monoclinic HfO2(001) between Ti3AlC(001) electrodes, Al atom (bonded to 1 O at 1.88 Å, 1 N at 2.00 Å and 3 Ti at 2.81 to 2.98 Å; bonded to the added N; in the electrode's outer plane) at interstitial N (0.4 Å outside the electrode's outer plane) in a stack
functional: LAK ΔSCF on r2SCAN geometries
remark: atoms' shifts narrowly missed their lab check; one small model of the interface; the stack's own moments are left out
Fermi-level-referenced Al 2p binding energy (calibrated with one measured line): 73.34 eV

amorphous Al2O3 between TiN(001) electrodes with 5.2 more O per nm², added Al atom (bonded to 5 O at 1.84 to 2.02 Å and 1 N at 2.04 Å; 2.0 Å into the amorphous Al2O3 from the electrode's outer plane) at Al on Ti's site (2.0 Å into the amorphous Al2O3 from the electrode's outer plane) in a stack
functional: LAK ΔSCF on r2SCAN geometries
remark: atoms' shifts narrowly missed their lab check; one small model of the interface; the stack has a lower, rebuilt form; includes a wider rearrangement of the stack; atoms move off their sites; the oxide's binding energies are probably too high
Fermi-level-referenced Al 2p binding energy (calibrated with one measured line): 74.52 eV